With HSE06, we obtain for the Si vacancy (V_Si) near the SiO2/4H-SiC(1-100) interface (2.8 Å into the 4H-SiC from interface 1, at a site bonded to 4 C) (remark: one site in one model; a metastable level; the defect moves or rebonds away from this site; this method missed its lab check) a vertical +1-to-0 level measured from the valence band maximum of 4H-SiC of 2.61 eV, an ionic relaxation energy in charge state 0 after a vertical transition from charge state +1 of 0.55 eV, a vertical 0-to-+1 level measured from the valence band maximum of 4H-SiC of 1.50 eV, an ionic relaxation energy in charge state +1 after a vertical transition from charge state 0 of 0.56 eV and an offset ΔQ of the potential energy minima in the configuration coordinate diagram, +1/0 of 1.8 amu^½ Å.